[r²SCAN] Rh3Zn2Sn (P-3m1): phonon-limited resistivity at 300 K = 4.7 μΩ cm
[r²SCAN] Li₂AgIn (#216): phonon-limited resistivity at 300 K = 8.0 μΩ cm
[r²SCAN] SmAuAl (#62): phonon-limited resistivity at 300 K = 58.0 μΩ cm
[r²SCAN] Sr4Bi3 (I-43d): phonon-limited resistivity at 300 K = 180.0 μΩ cm
[r²SCAN] NdRh₂P₂ (#129): phonon-limited resistivity at 300 K = 49.0 μΩ cm
[PBEsol + SOC] Hf4BN3 (Pm-3m): phonon-limited resistivity at 300 K = 19.0 μΩ cm
[r²SCAN] LuRhAl (#62): phonon-limited resistivity at 300 K = 39.0 μΩ cm
[PBEsol + SOC] Ca2IrAl3 (P63/mmc): phonon-limited resistivity at 300 K = 44.0 μΩ cm
[r²SCAN] YRhSi (#62): phonon-limited resistivity at 300 K = 52.0 μΩ cm
[PBEsol + SOC] Mg₂IrAg₂ (#139): phonon-limited resistivity at 300 K = 7.9 μΩ cm
[PBEsol + SOC] L12 LaSn3 (Pm-3m): phonon-limited resistivity at 300 K = 22.0 μΩ cm; vs expt.: resistivity 19.5 μΩ cm (AuCu3 type, single crystal, 300 K, four-probe dc)
[r²SCAN] LaZnGa₆ (#123): phonon-limited resistivity at 300 K = 17.0 μΩ cm
[PBEsol + SOC] alpha-PdBi₂: phonon-limited resistivity at 300 K = 44.0 μΩ cm
[PBEsol] Fe₂Co₄AlSi (#166): phonon-limited resistivity at 300 K = 6.1 μΩ cm
[PBEsol] Fe₆Si (#166): phonon-limited resistivity at 300 K = 26.0 μΩ cm
[r²SCAN] La2Ni2GeAs (P-6m2): phonon-limited resistivity at 300 K = 46.0 μΩ cm